compound, symmetry, case, method, remark, result
TiWAl6, C2/m, "neutral Ti-on-Al antisite defect (TiAl) (next to 8 Al, 1 Ti and 3 W), 24-atom cell", PBE, -, mean radial displacement of the defect's first coordination shell (positive outward) -0.011 Å; largest displacement magnitude among host-lattice atoms 0.042 Å
In2GaAlO6, P-6m2, "neutral Ga-on-In antisite, 30-atom cell", LDA, -, mean radial displacement of the defect's first coordination shell (positive outward) -0.132 Å; largest displacement magnitude among host-lattice atoms 0.135 Å
In4AlPAs4, Cm, "neutral In monovacancy (VIn) (site 3 of 4), 30-atom cell", PBE, -, mean radial displacement of the defect's first coordination shell (positive outward) -0.199 Å; largest displacement magnitude among host-lattice atoms 0.403 Å
B20 CoSi, P213, "neutral Si vacancy, 32-atom cell", r2SCAN, doubtful: the result may have an error that comes from the set-up or the analysis, mean radial displacement of the defect's first coordination shell (positive outward) -0.018 Å
InGaPAs, P3m1, "neutral Ga-on-In antisite, 36-atom cell", PBE, -, mean radial displacement of the defect's first coordination shell (positive outward) -0.134 Å; largest displacement magnitude among host-lattice atoms 0.137 Å
graphite (C), P63/mmc, "neutral C vacancy (site 2 of 2), under +3% of biaxial strain in the (0001) plane, 48-atom cell", rVV10, doubtful: the cell's symmetry or starting geometry may have kept it from a lower structure, mean radial displacement of the defect's first coordination shell (positive outward) 0.125 Å; largest displacement magnitude among host-lattice atoms 0.125 Å
ZrTi3N4, Pm-3m, "neutral N vacancy (next to 6 Ti), 32-atom cell", PBEsol, -, mean radial displacement of the defect's first coordination shell (positive outward) 0.146 Å; largest displacement magnitude among host-lattice atoms 0.146 Å
Re7B3, P63mc, "neutral B monovacancy (VB), 40-atom cell", PBEsol, -, mean radial displacement of the defect's first coordination shell (positive outward) -0.042 Å; largest displacement magnitude among host-lattice atoms 0.063 Å
SnW2MoS8, P3m1, "neutral S-on-W antisite defect (SW) (site 1 of 2), 36-atom cell", PBE+D3(BJ), -, mean radial displacement of the defect's first coordination shell (positive outward) 0.066 Å; largest displacement magnitude among host-lattice atoms 0.117 Å
SrSc2HfGe2, I4mm, "neutral Sc-on-Sr antisite defect (ScSr), 30-atom cell", PBE, -, mean radial displacement of the defect's first coordination shell (positive outward) -0.221 Å; largest displacement magnitude among host-lattice atoms 0.295 Å
HgSnCO, R3m, "neutral Hg monovacancy (VHg), 64-atom cell", r2SCAN, -, mean radial displacement of the defect's first coordination shell (positive outward) 0.221 Å; largest displacement magnitude among host-lattice atoms 0.252 Å
NaSbO2, C2/c, "neutral O monovacancy (VO), 32-atom cell", r2SCAN, -, mean radial displacement of the defect's first coordination shell (positive outward) -0.059 Å; largest displacement magnitude among host-lattice atoms 0.300 Å
BiSb3Se2Te4, P1, "neutral Se monovacancy (VSe) (next to 1 Bi and 5 Sb), 30-atom cell", PBE+D3(BJ), -, mean radial displacement of the defect's first coordination shell (positive outward) -0.109 Å; largest displacement magnitude among host-lattice atoms 0.344 Å
SrNi2As2, I4/mmm, "neutral Sr monovacancy (VSr), 25-atom cell", PBE, -, mean radial displacement of the defect's first coordination shell (positive outward) -0.004 Å; largest displacement magnitude among host-lattice atoms 0.066 Å
GaAl4Sb5, Cm, "neutral Al vacancy (site 1 of 4), 30-atom cell", PBE, -, mean radial displacement of the defect's first coordination shell (positive outward) -0.256 Å; largest displacement magnitude among host-lattice atoms 0.289 Å
Zr3Ge3N8, C2, "neutral Ge vacancy (site 2 of 2), 28-atom cell", PBE, -, mean radial displacement of the defect's first coordination shell (positive outward) 0.234 Å; largest displacement magnitude among host-lattice atoms 1.089 Å